At the r2SCAN level, an O atom (bonded to 3 In and 1 Ga; 3.40 Å from the defect) at an O vacancy holding one H (charge -1; as H on metal; the missing O was bonded to 3 In; nearest metals In at 1.9 Å, In at 1.9 Å, In at 2.0 Å, Zn at 2.9 Å and Ga at 3.5 Å) in amorphous InGaZnO4 quenched at 3 K/ps (remark: such values missed their lab check; a learned potential made the glass; metals trap two of the electrons, and in HSE06 such forms are almost never as stable as charge +1; includes a lasting rearrangement of the glass) shows a C_Q (e²qQ/h) of ¹⁷O of -2.50 MHz and an asymmetry parameter of the nuclear quadrupole interaction of 0.15.

At the (RPA+rSE)@PBEsol//r2SCAN+rVV10 level, the reaction H(surface) + HI(g) → I(surface) + H2(g) on Ge(111) with one H on every top Ge atom after H→I exchange of 0.8 per nm² (lateral cell area of 1.25 nm²) (remark: r2SCAN+rVV10 missed its lab check on metals) shows a mean energy change of the reaction on going from zero to this coverage of -1.11 eV.

At the RPBE level, Mn-decorated Σ3 (111)[1-10] STGB of BCC Mo (solute coverage of 1.45 nm⁻²) (remark: the same calculation in r2SCAN missed its lab check) shows a most negative segregation energy among the sites, from the most stable site in bulk Mo (negative = attractive) of -0.83 eV.

According to HSE06 on r2SCAN geometries, an O atom (neighbours Ga at 1.83 Å (which has 3 O), In at 2.10 Å (6 O), In at 2.21 Å (5 O); 3.01 Å from the defect) at an O vacancy (charge +1; the missing O was bonded to 2 In, 1 Ga and 1 Zn; nearest metals Ga at 1.6 Å, In at 2.2 Å, In at 2.3 Å, Zn at 2.6 Å and Ga at 3.2 Å) in amorphous In-Ga-Zn oxide (In:Ga:Zn = 3:1:1) (remark: a learned potential made the glass; the structure isn't a minimum in HSE06; it may ionize in a larger cell; this form is never the stable one in HSE06) has a N_s↑ − N_s↓ in the atom's PAW sphere of 0.005 electrons and a p component of the local spin magnetization in the PAW sphere of 0.041 electrons.

At the LC-ωPBE-D3(BJ)/SMD//B3LYP-D4 level, the cleavage of the Ge–O bond by H3PO4 in water for the GeF3-OSiH3 cluster model of oxidized SiGe (1 M etchant, 3 more waters treated explicitly, associative channel) (remark: this method missed its lab check) shows a Gibbs free energy of the first intermediate (adduct) relative to the separated reactants at 25 °C of -25.0 kJ/mol, a free energy of the second transition state (formation of the Ge–O bond) relative to the isolated reactants at 25 °C of -13.3 kJ/mol, a ΔG of the second intermediate vs. separated reactants (adduct, 25 °C) of -47.1 kJ/mol, an Int3 adduct free energy vs. free reactants (25 °C) of -40.7 kJ/mol, a Gibbs free energy of the fourth transition state (H transfer) relative to the separated reactants at 25 °C of -31.0 kJ/mol and a free energy of the adduct INT4 relative to the isolated reactants at 25 °C of -31.9 kJ/mol.

At the PBEsol level, the band of the rock of CH3 bonded to Si (mixed with the bend of OH bonded to two Al; the highest in wavenumber of 3 such; 4 modes per cell) at the reacting site after the step O-H* + SiMe3(NMe2) → O-SiMe3* + HNMe2 on hydroxylated (0001) surface of α-Al2O3 at a bridging OH coverage of 15.3 nm⁻² (lateral cell size 1.4 nm²) (remark: such values missed their lab check in r2SCAN+rVV10; the product may have lower forms) shows an ω_harm (intensity-weighted mean) of 807 cm-1.

According to LAK + Landauer transport, the hcp Ru(0001) / Zr-terminated CrB-type ZrSi(010) junction (listed from the bottom up, matched at 15:7 surface cells, strained by up to 2.1%, each crystal's close-packed rows turned from the last one's by 5°) (remark: the same calculation in r2SCAN missed its lab check on sharp joins of pure metals; an idealized interface) has a resistance-area product of 3.41 fΩ m², an average probability that an electron coming from the lower Ru is reflected of 88.7 %, a mean backscattering probability for electrons from the upper ZrSi of 41.2 % and a Landauer conductance per unit area of 0.1905 ×10¹⁵ S/m².

According to r2SCAN+rVV10, the reaction Sr* + 2 F* + Hacnac(g) → Sr vacancy + SrF(acnac)(g) + HF(g) (acnac = 4-iminopent-2-en-2-olate) at a top Sr atom (originally bonded to 7 F) on SrF2 (111) surface (lateral cell area of 1.29 nm²) (remark: this method missed its lab check on which materials etch) has a total reaction energy per atom removed of 6.75 eV.

According to r2SCAN+rVV10, a rearranged form of bare monoclinic HfO2(001), after replacing 2.8 O per nm² by S (lateral cell area of 1.05 nm²) has a no. of broken back bonds (whole cell) of 0.0.

At the RPBE//r2SCAN+rVV10 level, the etch step (*Ge)(*Si)SiF2 + HF(g) → (*Si)SiF3 + *GeH (HF breaking the Si-Ge back bond; once the site has reacted with 1 HF) on Si0.5Ge0.5(100)-(2×1) surface, each dimer atom capped by one H (site with one Si initially bonded to two F (1.60, 1.60 Å), one Si (2.35 Å) and one Ge (2.38 Å), cell area 1.22 nm²) (remark: not checked against measurements; one random arrangement of the alloy) shows an adsorption energy E_ads prior to reaction, with negative values for exothermic adsorption of 0.09 eV and an energy of the product relative to the separated reactants of -0.52 eV.

According to transition-state theory on optB88-vdW//r2SCAN+rVV10, the reaction O-H* + Hf(OtBu)4 → O-Hf(OtBu)3* + tBuOH (Hf(OtBu)4 = tetrakis(tert-butoxo)hafnium) at a full inhibitor layer of bis(dimethylamino)dimethylsilane (bound by SiMe2(NMe2)2 + H* → SiC4H12N* + C2H7N; 2.1 per nm²) on amorphous SiO2 with 4.1 OH per nm² (1.45 nm² cell, gas at 10 Pa) (remark: not checked against measurements; one patch of a glass that a learned potential made; the slab has a lower form; with estimated vibrations) has a log10(k_−1/s⁻¹) for the reverse step at 250 °C of 6.4 and a base-10 logarithm of the reactive sticking coefficient, 250 °C of -13.0.

According to optB88-vdW//rev-vdW-DF2, the reaction SiN* → N* + Si* on Si-terminated NiSi2(111) (remark: the same calculation in rev-vdW-DF2 missed its lab check; the surface itself rearranges) has a transition-state energy relative to the adsorbed reactant of 1.07 eV.